Calculated properties

With HSE06 momentum matrix elements and transition energies, we obtain for Sr in GaN a radiative electron capture coefficient of 0.186 10⁻¹³ cm³/s.